Computed values

crystal  symmetry  theory  remark  directionally averaged hole effective mass (harmonic mean) [mₑ]
YTi2NbO8  I-4  LDA  -  1.746
rhombohedral perovskite KNbO3  -  r²SCAN  doubtful  1.614